bare TiN(100) surface versus an amorphous SiO2 surface with 4.1 OH per nm², initial uptake of bis(1-dimethylamino-2-propoxo)copper with no inhibitor, under 10 Pa of precursor
functional: transition-state theory on optB88-vdW//r2SCAN+rVV10 (no better than guessing on published processes)
remark: r2SCAN+rVV10 missed its lab check on sticking probabilities; first steps on ideal surfaces, not a film's selectivity; one patch of a glass that a learned potential made; the slab has a lower form; this approach missed its lab check on selectivity; uptake on TiN(100) may be too high
log10 of the uptake rate on TiN(100) over that on SiO2 (150 °C): 0.0
log10 of the uptake rate on TiN(100) over that on SiO2 (250 °C): 0.0
log10 of the uptake rate on TiN(100) over that on SiO2 (350 °C): 0.0